DFT results

tetragonal Nb5Ge3 by r2SCAN meta-GGA → mean atomic volume 17 Å³/atom
orthorhombic YNiSi2 (Cmcm) by GGA-PBEsol → formation enthalpy -0.9 eV/atom
cubic ScHfRu2 (Fm-3m) by GGA-PBEsol → ω_ln 17.3 meV, λ × mean-squared phonon energy 59 meV²
cubic tantalum phosphide (Fm-3m), no spin by r2SCAN meta-GGA → mean atomic volume 16 Å³/atom
tetragonal PbHgSiSe4 (I-4) by GGA-PBE → magnetization M 0.0 μ_B/atom
orthorhombic cesium calcium iodide (Cmcm) by r2SCAN+rVV10 → max(⟨m_e*⟩, ⟨m_h*⟩) 1.49 m0, ⟨m*⟩(heavier carrier)/⟨m*⟩(lighter carrier) 2.31
KCuTiTe3 (Cmcm) by r2SCAN+rVV10 → formation enthalpy -0.8 eV/atom
YRu2Ge2 (I4/mmm) by r2SCAN meta-GGA → spectral width of the hyperbolic region 0.00 eV, chroma C* 4, L* value 72, CIELAB a* 1, b* 4, minimum ħω_p over polarizations 3.77 eV